First-principles data

Formula  Case  Functional  Remark  Result
one Cd atom on free-standing monolayer 1H-MoTe2 with two Te vacancies, one in each face and as close as they can be  -  RPBE on r2SCAN+rVV10 geometries  the same calculation in r2SCAN+rVV10 missed its lab check; may not be converged  penetration transition-state energy vs. free atom 1.34 eV; energy at the top of the pass-through path measured from the adatom state on the pristine monolayer 1.20 eV
Si(001)–SiO2 interface  O atom (bonded to 2 Si at 1.61 to 1.62 Å with an angle of 136°; 3.6 Å from the defect's centre; 0.3 Å into the Si from the interface) at B on Si's site with added H (charge 0; 3.5 Å into the Si from the interface) in a stack  HSE06 ΔSCF  atoms' shifts narrowly missed their lab check; one small model of the interface; includes this model's interface dipole  O 1s core-level shift with respect to the mean binding energy in the interior of a-SiO2 without the defect -0.88 eV
6L MoS2 (AbA/BcB/CaC/AbA/BcB/AbA)  stacking notation starts at the bottom, capitals mark anions  r2SCAN+rVV10  not checked against measurements  valence band maximum at the Γ point with respect to the top-surface vacuum level -5.507 eV; fraction of the VBM state localized on layer 1 from the bottom 0.00 %; fraction of the VBM state localized on layer 2 from the bottom 3 %; fraction of the VBM state localized on layer 3 from the bottom 13 %; fraction of the VBM state localized on layer 4 from the bottom 35 %; fraction of the VBM state localized on layer 5 from the bottom 39 %
amorphous In-Ga-Zn-O (In:Ga:Zn = 2:1:2)  Zn atom (bonded to 5 O; 3.52 Å from the defect) at interstitial H (charge +1; as a hydroxyl; nearest metals Ga at 2.4 Å, Zn at 2.4 Å, Ga at 2.9 Å, Zn at 3.0 Å and In at 3.3 Å)  r2SCAN meta-GGA  not checked against measurements; a learned potential made the glass; without the cell's charged background, about 0.2 eV higher per unit of positive charge; with the core hole its sign may differ  initial-state chemical shift of the Zn 1s binding energy from its mean in the defect-free film -0.09 eV; initial-state ΔBE(Zn 1s) vs. the same atom without the defect 0.05 eV